Calculated properties

[r2SCAN meta-GGA] In dangling bond (backed by two P and one O) with added OH near the interface of Al2O3 on In-terminated InP(001), bottom cation-terminated (001) InP/Al2O3 interface #2, site 0.3 Å into InP (remark: one site in one model; the passivant also bonds to other atoms; this method missed its lab check): O-H bond length (charge state 0) = 0.981 Å, harmonic O-H stretch wavenumber (charge state 0) = 3412 cm-1, anharmonic O-H stretch wavenumber (charge state 0) = 3135 cm-1, harmonic O-D stretch wavenumber (charge state 0) = 2484 cm-1, anharmonic O-D stretch wavenumber (charge state 0) = 2338 cm-1
[r2SCAN meta-GGA] missing silicon atom with added H near the interface of amorphous SiO2 on amorphous InGaZnO4, in the amorphous SiO2, 1.8 Å away from interface 1 (remark: one site in one model; this method missed its lab check): O-H bond length (charge state +1) = 0.960 Å, harmonic O-H stretch wavenumber (charge state +1) = 3839 cm-1, anharmonic O-H stretch wavenumber (charge state +1) = 3668 cm-1, harmonic O-D stretch wavenumber (charge state +1) = 2795 cm-1, anharmonic O-D stretch wavenumber (charge state +1) = 2703 cm-1
[r2SCAN meta-GGA] O vacancy with added H and F near the interface of monoclinic HfO2(001) on amorphous SiO2, located in the monoclinic-phase HfO2, 0.2 Å off interface #1 (remark: one site in one model; this method missed its lab check): O-H bond length (charge state +2) = 0.980 Å, harmonic O-H stretch wavenumber (charge state +2) = 3451 cm-1, anharmonic O-H stretch wavenumber (charge state +2) = 3193 cm-1, harmonic O-D stretch wavenumber (charge state +2) = 2512 cm-1, anharmonic O-D stretch wavenumber (charge state +2) = 2377 cm-1